First-principles data

| crystal | symmetry | case | theory | remark | ionization potential [eV] |
|---|---|---|---|---|---|
| C9H11Cd2NO13(0 1 0) surface | No. 2 | half a layer of H2O2 termination above H, from the bulk band edges | HSE06 | - | 8.1 |
| K3P(10-11) surface | No. 194 | K termination above 2 K, from the bulk band edges | HSE06 | - | 2.1 |
| La2TiVN5(1 0 0) surface | No. 36 | La2TiVN5 termination above La2TiVN5, from the bulk band edges | r²SCAN | - | 3.4 |
| Cu2Al2TeS3 | C2 | (001) surface, ending in S over Al, from the bulk band edges | HSE06 | - | 6.3 |
| SrCuAs(10-11) surface | No. 194 | half a layer of Sr termination above Cu, from the bulk band edges | r²SCAN | - | 2.1 |
| V2O5(3 1 1) surface | No. 12 | O termination above V and O, from the bulk band edges | HSE06 | - | 9.4 |
| InAl3Sb4(2 1 0) surface | No. 215 | Sb termination above 2 Al, from the bulk band edges | r2SCAN+rVV10 | - | 4.8 |
| SrBr2(0 0 1) surface | No. 62 | half a layer of Br termination above Sr, half a layer of Br and 2 Br, from the bulk band edges | HSE06 | - | 8.6 |
| RuGa3 | P42/mnm | (001) surface, ending in half a plane of Ga over Ga, from the bulk band edges | r²SCAN | - | 4.5 |
| La2Zn2SbAsO2 | P4mm | (001) surface, ending in half a plane of Sb over La, from the bulk band edges | r²SCAN | - | 5.2 |
| SrSiS3(0 0 1) surface | No. 12 | SrS3 termination above 2 Si, from the bulk band edges | HSE06 | - | 5.7 |
| KHoW2O8(2 2 -1) surface | No. 15 | O termination above KWO, from the bulk band edges | HSE06 | 4f levels left out | 7.9 |